With vdW-DF3-opt1, we obtain for Nb14WZn (No. 123) a density of states within about 0.4 eV of the Fermi energy of 1.080 states/eV per atom.
Calculations on CsTaAs2O8 (No. 12) with hybrid DFT (HSE06) (remark: doubtful: two programs disagree under PBEsol) yield a CBM effective mass of 1.05 m_0.
Calculations on a LiBaBi(11-20) slab (No. 194) (7.5 Å film) with mBEEF (remark: doubtful: it includes the strain energy of another functional's geometry) yield a surface energy of 0.65 J/m^2.
Calculations on Pd(Li) in LiSb3O8 (No. 14) (1 in 4) with hybrid DFT (HSE06) (remark: doubtful: it includes the strain energy of another functional's geometry) yield an energy of substitution of 5.01 eV.
Calculations on YPt4Ge (No. 51) with PET-OMAD-S (machine-learned potential) yield a lowest zone-center optical phonon frequency (negative if imaginary) of 46.40 1/cm.
With DFT (r2SCAN), we obtain for HfTiSi (No. 62) a mean atomic volume of 17.2 Å^3/atom.
With DFT (PBEsol), we obtain for Ba2MgSn2 (No. 12) a mean atomic volume of 33.9 Å^3/atom.
Calculations on the (101) surface of Co2TlSe2 (I4/mmm) (7.3 Å film) with hybrid DFT (HSE06) (remark: doubtful: this k-mesh is coarse for a metal) yield a WF of 4.23 eV.
With DFT (r2SCAN), we obtain for Ta2W2Ru (No. 139) a density of states within about 0.4 eV of the Fermi energy of 0.672 states/eV per atom.
Calculations on a TaMoB(001) slab (No. 63) (6.3 Å film) with hybrid DFT (HSE06) (remark: doubtful: it includes the strain energy of another functional's geometry) yield a surface energy of 3.74 J/m^2.
With PET-MAD-S 1.6+D3(BJ) (machine-learned potential), we obtain for the (110) surface of RuSn (Pm-3m) (9.0 Å film) a surface energy of 1.62 J/m^2.
With DFT (LDA), we obtain for a La2YNi(110) slab (No. 62) (8.6 Å film) a WF of 3.08 eV.
Calculations on Lu(W) (6-fold site) in triclinic La2W2O9 (1 in 4) with r2SCAN+rVV10 yield a net spin magnetization integrated over the cell of 3 μ_B and a maximum spin magnetic moment on a single atom of 0.776 μ_B.
With DFT (PBEsol), we obtain for an InAl3P2As2(11-20) slab (No. 160) (4.0 Å film) an EA of 3.78 eV.
With DFT (r2SCAN), we obtain for a (10-10)-oriented film of Zr2NiZn3 (about 9 Å thick (on the ordered crystal's own axes), with Li for the outermost Zn) a magnetic moment of 0.39 μ_B/atom.
With DFT (r2SCAN), we obtain for the (110) surface of LiTlSe2 (I-42d) (8.4 Å film) a VBM depth below vacuum of 6.16 eV.
Calculations on a ScZrN2(11-20) slab (No. 166) (9.6 Å film) with WC yield a WF of 2.02 eV.
With r2SCAN+SOC, we obtain for Va(Cu) (q = 0) (site 2 of 2) in NbCu2 (No. 194) (36-atom cell) a density of states within about 0.4 eV of the Fermi energy of 1.080 states/eV per atom.
With DFT (r2SCAN), we obtain for the (010) facet of copper germanium sulfide (Cu2GeS3) (No. 43) (11.2 Å film) a surface energy of 0.46 J/m^2.
With DFT (r2SCAN), we obtain for La3GaO (No. 123) a density of states within about 0.2 eV of the Fermi energy of 0.886 states/eV per atom.
With TASK, we obtain for Al substituting for Nb in NbIr (P4/mmm) (12.5% Al) a density of states within about 0.4 eV of the Fermi energy of 0.485 states/eV per atom.
Calculations on the (0001) surface of ScFe6Ge4 (R-3m) (13.1 Å film) with r2SCAN+rVV10 (remark: not the ground state) yield a magnetic moment of 1.44 μ_B/atom.
Calculations on a Sc5SeS5(100) slab (No. 12) (16.4 Å film) with DFT (LDA) yield a WF of 3.74 eV.
Calculations on As(N) in B1 aluminum nitride (1 in 27) with B1WC yield a calculated maximum gap around the Fermi energy of 4.403 eV and a calculated energy gap between occupied and unoccupied states of 4.403 eV. When undoped AlN (wurtzite, P63mc) is measured, the band gap is 6.28 eV (300 K).